Calculated properties

r2SCAN ΔSCF on r2SCAN+rVV10 geometries run on pristine rhodium (111) substrate, surface Rh atom (bonded to 9 Rh, and to Al of the adsorbate; level with the adsorbate-free surface's top heavy atom) beside intact adsorbed AlHMe2, θ = 1.01 nm⁻² (remark: its lab check passed, but had no case like this; at best metastable, as a reacted form is lower) finished: binding energy E_b of the rhodium 3d5/2 level with respect to the Fermi energy after calibration to one experimental line = 306.82 eV, Rh 3d5/2 binding energy shift relative to the substrate peak = -0.40 eV, initial-state component of the Rh 3d5/2 binding energy shift with respect to the substrate line = -0.54 eV, Rh 3d5/2 final-state shift vs. the substrate line = 0.14 eV
LAK on r2SCAN geometries run on amorphous In-Ga-Zn oxide (In:Ga:Zn = 1:3:2), O atom (bonded to 2 In and 1 Ga; 2.79 Å from the defect) at an O vacancy holding two H (charge +2; as one H on metal and a hydroxyl; the missing O was bonded to 1 In, 1 Ga and 2 Zn; nearest metals Ga at 1.7 Å, Zn at 2.1 Å, Zn at 2.3 Å, In at 2.8 Å and Ga at 3.5 Å) (remark: such values missed their lab check; a learned potential made the glass) finished: ¹⁷O quadrupole coupling C_Q (eQV_zz/h) = 4.91 MHz
r2SCAN run on polar orthorhombic ZrO2 containing Ge on 6.25% of cation sites and uncompensated V_O on 1.56% of O sites, 0 GPa, Zr30Ge2O63 quasirandom supercell, single configuration, single domain, 1-axis on the long axis, 3-axis on the polarization vector as defined from cubic fluorite (remark: not checked against measurements) finished: stiffness coefficient C44 = 76 GPa, stiffness coefficient C55 = 65 GPa, stiffness coefficient C66 = 100 GPa
ωB97M-V/SMD//B3LYP-D4 with 12 explicit outer waters run on [Cu(NH3)3(H2O)2]2+ cation in aqueous media, square pyramidal, doublet finished: net IAO charge on the outer-sphere waters = 0.34 e
r2SCAN run on amorphous InGaZnO4 with a low mass density of 5.53 g cm⁻³, Ga atom (bonded to 4 O; to 5 O without the defect; 2.57 Å from the defect) at an O vacancy (charge 0; the missing O was bonded to 2 Ga and 2 Zn; nearest metals Ga at 1.2 Å, Zn at 1.8 Å, Zn at 1.9 Å, Ga at 2.6 Å and Ga at 2.9 Å) (remark: such values missed their lab check; a learned potential made the glass) finished: ⁷¹Ga quadrupole coupling constant (C_Q) = 11.4 MHz, EFG asymmetry parameter η = 0.11
ωB97M-V/SMD//B3LYP-D4 with no outer waters and a literature proton hydration energy run on reaction of [NbO(OH)3(H2O)2] with HSO4⁻ and H⁺ in water to give [Nb(SO4)(OH)3(H2O)2] and H2O, ligand, in any protonation state: sulfate (remark: not checked against measurements, and ωB97M-V/SMD's mean absolute error on binding constants is 8.1 log units) finished: logarithm of the equilibrium constant (log_10 K) at 25 °C = 0.7, standard Gibbs free energy of reaction at 25 °C = -3.9 kJ mol⁻¹
r2SCAN+rVV10 run on P42/nmc-phase Hf0.5Zr0.5O2 whose cation sites are 6.25% La and whose O sites are 1.56% vacant, the vacancies compensating the dopant, fully relaxed, single Hf15Zr15La2O63 SQS (remark: not checked against measurements; the tetragonal cell is distorted, and is tetragonal only on average; the atoms moved further after the cell was relaxed, which leaves some stress) finished: shortest axis of the pseudocubic unit cell = 5.114 angstrom, intermediate pseudocubic lattice constant = 5.115 angstrom, longest pseudocubic lattice parameter = 5.204 angstrom
ωB97M-V/SMD//B3LYP-D4 with no outer waters run on [TiOCl3(H2O)2]- in aqueous media, distorted octahedral singlet complex finished: HOMO eigenvalue = -9.823 eV, lowest unoccupied MO energy (orbital may be spatially diffuse) = 0.226 eV, continuum solvation free energy ΔG_solv = -269.1 kJ mol⁻¹, μ (center-of-mass origin) = 10.29 D
r2SCAN ΔSCF on r2SCAN+rVV10 geometries run on bare Mo(110), N atom (in C6H18N3Ti; bonded to 2 C and Ti) of the adsorbed product of the step Ti(NMe2)4 → Ti(NMe2)3* + NMe2*, coverage 0.89 per nm² (remark: its lab check passed, but had no case like this; the product may have lower forms; the hole is probably overscreened in this small cell) finished: binding energy E_b of the nitrogen 1s level with respect to the Fermi energy after calibration to one experimental line = 398.03 eV
CCSD(T)//ωB97X-D3(BJ) run on dissociative (e,2e) reaction of gas-phase CF3OCH3 leading to neutral CF3 and structurally rearranged OCH3⁺, parent molecule: methyl trifluoromethyl ether finished: 0 K thermochemical threshold energy = 11.65 eV
PBE0-D3(BJ)//ωB97X-D3(BJ) run on the gas-phase protolysis MoO2Br2 + CH3OH → MoO2(CH3O)Br + HBr (remark: the same calculation in ωB97M-V missed its lab check on activation energies) finished: activation enthalpy ΔH‡ at 298 K for the singlet pathway from isolated reactants = 29.2 kJ mol⁻¹
scalar-relativistic PBE0 run on isolated neutral Cu–Xe diatomic system, lowest-energy state found, zero impact parameter, as a function of c.m. collision energy (remark: not checked against measurements) finished: minimum approach distance at an energy of 1 eV = 2.151 angstrom, minimum approach distance at an energy of 3 eV = 1.914 angstrom, minimum approach distance at an energy of 10 eV = 1.643 angstrom, minimum approach distance at an energy of 30 eV = 1.385 angstrom, minimum approach distance at an energy of 100 eV = 1.107 angstrom, minimum approach distance at an energy of 300 eV = 0.878 angstrom
r2SCAN on r2SCAN+rVV10 geometries run on Mg in place of Zn at the 180° domain wall on (11-20) in wurtzite ZnO, the armchair inversion boundary, charge 0, one defect per 116 Å² of wall (remark: not checked against measurements) finished: E_b to the domain wall (positive if attractive) = 0.012 eV, unsigned energy difference of the defect between the two domains = 0.000 eV
r2SCAN+rVV10//rev-vdW-DF2 run on reaction Ru(EtCp)(dmpd)* + O* → Ru(cyclo[C(CHCH3)CHCHCHCH])(dmpd)* + OH* on Ru(0001) precovered with 5.0 O per nm², 1.59 nm² cell, dmpd: 2,4-dimethylpentadienyl (remark: the same calculation in rev-vdW-DF2 missed its lab check on clean surfaces' barriers; no saddle, and the path may rise further) finished: E_a along the proposed path (from separately adsorbed reactants) = 1.42 eV
ωB97M-V/SMD//B3LYP-D4 run on Si-O bond-breaking reaction between the SiON model cluster SiF3-OSi(NH2)3 and water in aqueous solution, +3 explicit H2O, pure H2O, associative, not the lowest path found (remark: this method missed its lab check) finished: free energy of activation ΔG_act (25 °C, max. rise from reactants or any prior minimum) = 58.5 kJ mol⁻¹
rev-vdW-DF2 run on adlayer of Cp on Si-terminated TiSi(210) (axes b < c < a), supercell area of 0.97 nm² (remark: not checked against measurements) finished: integral formation energy per adsorbate at 1.0 nm⁻², CH4(g)/H2(g) references = 4.60 eV
HSE06-D3//r2SCAN+rVV10 run on Si(OEt)4 adsorbed on Si(100)-(2×1), with one F on each dimer atom, coverage 0.85 per nm², intact (remark: not checked against measurements; at best metastable, as a reacted form is lower in r2SCAN+rVV10) finished: adsorption energy, negative when adsorption is favourable = -0.50 eV
CCSD(T)//PBE0-D3(BJ) run on the gas-phase reaction GeMe2(OMe)2 → GeMe(OMe)2 + Me finished: bond strength as the dissociation enthalpy at T = 298 K = 344.8 kJ mol⁻¹
HSE06 at r2SCAN's lattice run on α-quartz SiO2 (space group P3221), carbon at the silicon position paired with germanium at the silicon position, charge 0, C1 symmetry, local vibrational mode: the 2nd highest of 5, in a phonon gap (remark: its lab check passed, but had no case like this) finished: harmonic frequency = 1054 1/cm
ωB97M-V//ωB97X-D3(BJ) run on gaseous AgI, name: silver monoiodide finished: Ag 5s character of the excess-electron orbital in the relaxed anion = 72 %, I 5p character of the excess-electron orbital in the relaxed anion = 13 %, fraction of the relaxed anion's excess-electron orbital outside the occupied free-atom shells = 12 %, RMS radius of the excess-electron orbital in the relaxed anion = 2.4 angstrom
ωB97X-D3(BJ) run on gaseous GeMeI3⁺, doublet, rearranged, cation of: triiodo(methyl)germane finished: distance between the germanium and carbon atoms = 1.922 angstrom, minimum internuclear distance r_min(Ge–I) = 2.419 angstrom
PBE0-D3(BJ)//ωB97X-D3(BJ) run on cleavage of the CFBrI–Br bond in gas-phase CFBr2I (remark: not checked against measurements) finished: BDE at 0 K = 2.40 eV
r2SCAN+rVV10 run on vacancy-compensated Mg-doped Pca2₁ HfO2, Mg on 3.12% of cation sites and vacancies on 1.56% of O sites, Hf31MgO63 SQS (one configuration), (001) film strained biaxially by -3%, collective polarization reversal, anions crossing the cation planes, Pbcm-mediated (remark: this method missed its lab check; real films switch at far lower fields) finished: intrinsic switching field from the maximum slope of the energy path, forward = 20.4 MV/cm, E_c,int from the path's maximum slope, backward direction = 19.5 MV/cm
HSE06 on r2SCAN geometries run on amorphous indium gallium zinc oxide with an atomic ratio of In:Ga:Zn = 2:1:2, O atom (bonded to 2 In and 1 Zn; 2.48 Å from the defect) at interstitial H (charge -1; as H on metal; nearest metals In at 1.8 Å, Zn at 1.8 Å, In at 3.0 Å, Zn at 3.1 Å and Zn at 3.2 Å) (remark: such values missed their lab check; a learned potential made the glass; usually not the lowest form at this charge) finished: ¹⁷O quadrupole coupling C_Q (eQV_zz/h) = 5.86 MHz